DFT results

vdW-DF2 run on hcp elemental erbium (remark: 4f moments left out) finished: Er spin magnetic moment ms = 0.00 μB; vs expt.: ordered moment = 9 μB (hcp, for Er, neutron diffraction)
PBE0 run on rock-salt lanthanum monophosphide (space group #225) finished: formation energy = -1.8 eV/atom; vs expt.: formation enthalpy = -72.2 kcal/mol, or -1.57 eV/atom (NaCl type)
DD-r2SCANH with spin-orbit coupling run on BGSe (BaGa4Se7) (space group #7), on the r2SCAN+rVV10 structure finished: theoretical minimum direct energy gap = 2.93 eV; vs expt.: band gap = 2.64 eV
vdW-DF-cx run on K2CuIn3Se6 (space group #15) finished: formation energy = -0.7 eV/atom